With transition-state theory on ωB97M-V//r2SCAN+rVV10, we obtain for the reaction O-H* + RuCp2 → O-Ru(C5H5)* + CpH (RuCp2 = bis(cyclopentadienyl)ruthenium) at a full inhibitor layer of (dimethylamino)trimethylsilane (bound by SiMe3(NMe2) + H* → SiC3H9* + C2H7N; 2.8 per nm²) on amorphous SiO2 with 4.1 OH per nm² (1.45 nm² cell, gas at 10 Pa) (remark: not checked against measurements; one patch of a glass that a learned potential made; the slab has a lower form; with estimated vibrations) an Arrhenius activation energy of the reaction from the adsorbed state at 250 °C of 3.99 eV, a decadic logarithm of the rate coefficient in s⁻¹ for reaction out of the adsorbed state at 250 °C of -26.9, a log10(k_rev/s⁻¹) at 250 °C of 4.1 and a log10 of the fraction of impinging molecules that react at 250 °C of -38.0.
With transition-state theory on optB88-vdW//r2SCAN+rVV10, we obtain for the reaction N-H* + Ru(tmm)(CO)3 → N-Ru(CO)3(tmm·H)* (Ru(tmm)(CO)3 = tricarbonyl(trimethylenemethane)ruthenium) at a full inhibitor layer of benzoic acid (bound by PhCOOH + NH2* → C7H5O2* + NH3; 4.3 per nm²) on a-Si3N4 with 4.3 NH2/nm² and 4.3 NH/nm² (surface cell area 1.16 nm², p = 10 Pa) (remark: not checked against measurements; from a constrained structure, not a true saddle; its edge-sharing tetrahedra may be unusually reactive; one patch of a glass that a learned potential made; the slab has a lower form; with estimated vibrations) an Arrhenius activation energy of the reaction from the adsorbed state at 250 °C of 4.97 eV, a decadic logarithm of the rate coefficient in s⁻¹ for reaction out of the adsorbed state at 250 °C of -34.7 and a log10 of the fraction of impinging molecules that react at 250 °C of -46.9.
With transition-state theory on optB88-vdW//r2SCAN+rVV10, we obtain for the reaction Ru(tmm)(CO)3 → C7H5O3Ru* + H* (by C-H scission; Ru(tmm)(CO)3 = tricarbonyl(trimethylenemethane)ruthenium) at a full inhibitor layer of C6H6 (bound by C6H6 → C6H6*; 2.5 per nm²) on bare Ru(0001) (1.57 nm² cell, gas at 10 Pa) (remark: not checked against measurements; an inhibitor lifts off the surface, over an unknown barrier; from a constrained structure, not a true saddle; includes a rearrangement of the surface; the inhibitors move aside, over an unknown barrier; the top may be a constrained point on the way into the layer; with estimated vibrations) an Arrhenius activation energy of the reaction from the adsorbed state at 250 °C of 0.91 eV, a decadic logarithm of the rate coefficient in s⁻¹ for reaction out of the adsorbed state at 250 °C of 3.3, a log10(k_rev/s⁻¹) at 250 °C of -10.3 and a log10 of the fraction of impinging molecules that react at 250 °C of -9.4.
With transition-state theory on r2SCAN+rVV10, we obtain for the reaction Ru(chd)(CO)3 → RuC8H7O2* + H* + CO* (in which further bonds part too; Ru(chd)(CO)3 = tricarbonyl(1,3-cyclohexadiene)ruthenium) on clean Cu(111) surface (surface cell area 0.88 nm², p = 10 Pa) (remark: this method missed its lab check on sticking probabilities; a lower, reacted state exists; with estimated vibrations) an Arrhenius activation energy of the reaction from the adsorbed state at 250 °C of 1.09 eV, a log10 of the frequency factor for reaction of the adsorbed molecule in s⁻¹ at 250 °C of 14.4, a decadic logarithm of the rate coefficient in s⁻¹ for reaction out of the adsorbed state at 250 °C of 4.0 and a log10 of the fraction of impinging molecules that react at 250 °C of -3.8.